Computed values

compound  space group  system  method  remark  result
Sr2TiO(PO4)2  Cc  Nb on Ti's site  HSE06  further charges may be stable  transition level above valence band (+1/0) 3.54 eV; transition level below conduction band (+1/0) 1.00 eV
CuAlTeSe  Cc  N on Se's site  DD-RSH-CAM  -  transition level above valence band (0/-1) 0.56 eV; transition level below conduction band (0/-1) 2.15 eV
orthorhombic Ba2MgAs2  Cmc21, #36  point defect H_i  DD-RSH-CAM  -  transition level above valence band (+1/-1) 0.89 eV; transition level below conduction band (+1/-1) 0.71 eV
NbSbO4  Pna21  Sb vacancy  r2SCAN with HSE06 band edges  further charges may be stable  transition level above valence band (+1/-1) 0.36 eV; transition level below conduction band (+1/-1) 3.37 eV; transition level above valence band (-1/-3) 0.97 eV; transition level below conduction band (-1/-3) 2.75 eV
tetragonal BeZnGe2As4  I-4, #82  point defect V_Zn  r2SCAN with HSE06 band edges  -  transition level above valence band (0/-1) 0.03 eV; transition level below conduction band (0/-1) 1.28 eV; transition level above valence band (-1/-2) 0.10 eV; transition level below conduction band (-1/-2) 1.20 eV
rock-salt strontium monoselenide  Fm-3m, #225  point defect Se_i  HSE06  -  transition level above valence band (+2/+1) 0.24 eV; transition level below conduction band (+2/+1) 2.82 eV; transition level above valence band (+1/0) 0.28 eV; transition level below conduction band (+1/0) 2.79 eV; transition level above valence band (0/-2) 3.02 eV; transition level below conduction band (0/-2) 0.04 eV
orthorhombic La3GaO6  Cmc21, #36  point defect Mg_La, 8b site (0.19, 0.39, 0.04)  HSE06  further charges may be stable  transition level above valence band (+1/-1) 1.53 eV; transition level below conduction band (+1/-1) 3.95 eV
rhombohedral TlBiTe2 (thallium bismuth ditelluride)  R-3m, #166  point defect H_i  r2SCAN+rVV10 with HSE06 band edges  -  transition level above valence band (+1/-1) 0.50 eV; transition level below conduction band (+1/-1) 0.17 eV